1. Sr₂InIO₆ (space group C2/m, monoclinic): r²SCAN shifted to the HSE06 gap calculated absorption onset energy minus bandgap 0.82 eV, absorption threshold for vertical transitions at α = 10 μm⁻¹ 2.84 eV, coefficient of direct absorption for 589 nm light 0.00 per μm, theoretical maximum power conversion efficiency of a 0.5 μm thick solar cell from direct absorption 5.2 %
2. W3MoSe4S4 (space group P3m1): r²SCAN shifted to the HSE06 gap with spin–orbit coupling calculated absorption onset energy minus bandgap 0.71 eV, absorption threshold for vertical transitions at α = 10 μm⁻¹ 2.21 eV, coefficient of direct absorption for 589 nm light 6.4 per μm, theoretical maximum power conversion efficiency of a 0.5 μm thick solar cell from direct absorption 14.9 %
3. Tl₂Ag₂PdO₆ (space group C2/m, monoclinic): r²SCAN shifted to the HSE06 gap calculated absorption onset energy minus bandgap 0.97 eV, absorption threshold for vertical transitions at α = 10 μm⁻¹ 2.83 eV, coefficient of direct absorption for 589 nm light 0.22 per μm, theoretical maximum power conversion efficiency of a 0.5 μm thick solar cell from direct absorption 11.7 %
4. MoSe₃SBr (space group P1̄, triclinic): r²SCAN+rVV10 shifted to the HSE06 gap calculated absorption onset energy minus bandgap 0.35 eV, absorption threshold for vertical transitions at α = 10 μm⁻¹ 2.55 eV, coefficient of direct absorption for 589 nm light 0.00 per μm, theoretical maximum power conversion efficiency of a 0.5 μm thick solar cell from direct absorption 15.2 %
5. Cs₃TlNi₂F₉ (space group P3̄m1, trigonal): r²SCAN+U shifted to the HSE06 gap calculated absorption onset energy minus bandgap 0.33 eV, absorption threshold for vertical transitions at α = 10 μm⁻¹ 3.20 eV, coefficient of direct absorption for 589 nm light 0.00 per μm, theoretical maximum power conversion efficiency of a 0.5 μm thick solar cell from direct absorption 12.8 %
6. Tl₂Cr₂TeS₆ (space group C2/m, monoclinic): r²SCAN shifted to the HSE06 gap calculated absorption onset energy minus bandgap 0.32 eV, absorption threshold for vertical transitions at α = 10 μm⁻¹ 1.57 eV, coefficient of direct absorption for 589 nm light 9.9 per μm, theoretical maximum power conversion efficiency of a 0.5 μm thick solar cell from direct absorption 23.3 %
7. BaSrRu₂O₈ (space group R3̄, rhombohedral): r²SCAN shifted to the HSE06 gap calculated absorption onset energy minus bandgap 0.02 eV, absorption threshold for vertical transitions at α = 10 μm⁻¹ 2.81 eV, coefficient of direct absorption for 589 nm light 0.00 per μm, theoretical maximum power conversion efficiency of a 0.5 μm thick solar cell from direct absorption 7.5 %
8. BiMnCrO₆ (space group P4₂nm, tetragonal): r²SCAN+U shifted to the HSE06 gap calculated absorption onset energy minus bandgap 0.74 eV, absorption threshold for vertical transitions at α = 10 μm⁻¹ 3.06 eV, coefficient of direct absorption for 589 nm light 2.9 per μm, theoretical maximum power conversion efficiency of a 0.5 μm thick solar cell from direct absorption 13.5 %
9. ordered Cs₀.₅K₀.₅Au (space group Amm2, orthorhombic): r²SCAN shifted to the HSE06 gap calculated absorption onset energy minus bandgap 0.09 eV, absorption threshold for vertical transitions at α = 10 μm⁻¹ 1.24 eV, coefficient of direct absorption for 589 nm light 29 per μm, theoretical maximum power conversion efficiency of a 0.5 μm thick solar cell from direct absorption 2.2 %
10. Cs₃Pb₂SnCl₉ (space group P3̄m1, trigonal): r²SCAN+rVV10 shifted to the HSE06 gap calculated absorption onset energy minus bandgap 0.02 eV, absorption threshold for vertical transitions at α = 10 μm⁻¹ 2.98 eV, coefficient of direct absorption for 589 nm light 0.82 per μm, theoretical maximum power conversion efficiency of a 0.5 μm thick solar cell from direct absorption 19.8 %
11. NaCu₃O₂ (space group Ibam, orthorhombic): r²SCAN shifted to the HSE06 gap calculated absorption onset energy minus bandgap 0.14 eV, absorption threshold for vertical transitions at α = 10 μm⁻¹ 3.30 eV, coefficient of direct absorption for 589 nm light 0.00 per μm, theoretical maximum power conversion efficiency of a 0.5 μm thick solar cell from direct absorption 12.7 %
12. Rb₂Sc₂HfTe₆ (space group C2/m, monoclinic): r²SCAN+rVV10 shifted to the HSE06 gap calculated absorption onset energy minus bandgap 0.66 eV, absorption threshold for vertical transitions at α = 10 μm⁻¹ 1.91 eV, coefficient of direct absorption for 589 nm light 15 per μm, theoretical maximum power conversion efficiency of a 0.5 μm thick solar cell from direct absorption 14.8 %
13. C₂₀H₂₃N₃O₆S₂ (space group P1, triclinic): r²SCAN+rVV10 shifted to the HSE06 gap calculated absorption onset energy minus bandgap 0.12 eV, absorption threshold for vertical transitions at α = 10 μm⁻¹ 2.24 eV, coefficient of direct absorption for 589 nm light 0.00 per μm, theoretical maximum power conversion efficiency of a 0.5 μm thick solar cell from direct absorption 16.0 %
14. LiAcBiH (space group P3m1, trigonal): r²SCAN shifted to the HSE06 gap calculated absorption onset energy minus bandgap 0.51 eV, absorption threshold for vertical transitions at α = 10 μm⁻¹ 2.55 eV, coefficient of direct absorption for 589 nm light 0.20 per μm, theoretical maximum power conversion efficiency of a 0.5 μm thick solar cell from direct absorption 14.2 %
15. Ba2Cu2CoO2S2 (space group I4/mmm): r²SCAN shifted to the HSE06 gap calculated absorption onset energy minus bandgap 0.08 eV, absorption threshold for vertical transitions at α = 10 μm⁻¹ 3.01 eV, coefficient of direct absorption for 589 nm light 0.00 per μm, theoretical maximum power conversion efficiency of a 0.5 μm thick solar cell from direct absorption 10.6 %
16. TlSrLaCuO₅ (space group P4mm, tetragonal): r²SCAN shifted to the HSE06 gap calculated absorption onset energy minus bandgap 1.07 eV, absorption threshold for vertical transitions at α = 10 μm⁻¹ 2.96 eV, coefficient of direct absorption for 589 nm light 0.00 per μm, theoretical maximum power conversion efficiency of a 0.5 μm thick solar cell from direct absorption 4.0 %
17. Ag₃Fe(AsO₄)₂ (space group C2/m, monoclinic): r²SCAN+U shifted to the HSE06 gap calculated absorption onset energy minus bandgap 0.46 eV, absorption threshold for vertical transitions at α = 10 μm⁻¹ 3.58 eV, coefficient of direct absorption for 589 nm light 0.00 per μm, theoretical maximum power conversion efficiency of a 0.5 μm thick solar cell from direct absorption 5.0 %
18. Sb₂Te₃ (space group C2/m, monoclinic): r²SCAN shifted to the HSE06 gap with spin–orbit coupling calculated absorption onset energy minus bandgap 0.09 eV, absorption threshold for vertical transitions at α = 10 μm⁻¹ 1.03 eV, coefficient of direct absorption for 589 nm light 78 per μm, theoretical maximum power conversion efficiency of a 0.5 μm thick solar cell from direct absorption 9.7 %
19. GaCrNbO₆ (space group P4₂nm, tetragonal): r²SCAN+U shifted to the HSE06 gap calculated absorption onset energy minus bandgap 0.00 eV, absorption threshold for vertical transitions at α = 10 μm⁻¹ 2.28 eV, coefficient of direct absorption for 589 nm light 4.8 per μm, theoretical maximum power conversion efficiency of a 0.5 μm thick solar cell from direct absorption 27.2 %
20. C₁₇H₁₅BrO₂ (space group P2₁, monoclinic): r²SCAN+rVV10 shifted to the HSE06 gap calculated absorption onset energy minus bandgap 0.03 eV, absorption threshold for vertical transitions at α = 10 μm⁻¹ 2.79 eV, coefficient of direct absorption for 589 nm light 0.00 per μm, theoretical maximum power conversion efficiency of a 0.5 μm thick solar cell from direct absorption 7.0 %
21. Rb₄CrS₄ (space group P4₂/nmc, tetragonal): r²SCAN+rVV10 shifted to the HSE06 gap calculated absorption onset energy minus bandgap 0.15 eV, absorption threshold for vertical transitions at α = 10 μm⁻¹ 2.51 eV, coefficient of direct absorption for 589 nm light 0.00 per μm, theoretical maximum power conversion efficiency of a 0.5 μm thick solar cell from direct absorption 11.3 %
22. CsSrCrO₄ (space group P2₁/m, monoclinic): r²SCAN+U shifted to the HSE06 gap calculated absorption onset energy minus bandgap 0.27 eV, absorption threshold for vertical transitions at α = 10 μm⁻¹ 5.10 eV, coefficient of direct absorption for 589 nm light 0.00 per μm, theoretical maximum power conversion efficiency of a 0.5 μm thick solar cell from direct absorption 5.7 %
23. TlPuGeS₃ (space group P2₁/m, monoclinic): r²SCAN+rVV10 shifted to the HSE06 gap calculated absorption onset energy minus bandgap 0.32 eV, absorption threshold for vertical transitions at α = 10 μm⁻¹ 2.58 eV, coefficient of direct absorption for 589 nm light 4.9 per μm, theoretical maximum power conversion efficiency of a 0.5 μm thick solar cell from direct absorption 21.5 %
24. Rb₂ThSnTe₄ (space group P2/m, monoclinic): r²SCAN+rVV10 shifted to the HSE06 gap calculated absorption onset energy minus bandgap 0.74 eV, absorption threshold for vertical transitions at α = 10 μm⁻¹ 2.34 eV, coefficient of direct absorption for 589 nm light 0.94 per μm, theoretical maximum power conversion efficiency of a 0.5 μm thick solar cell from direct absorption 13.7 %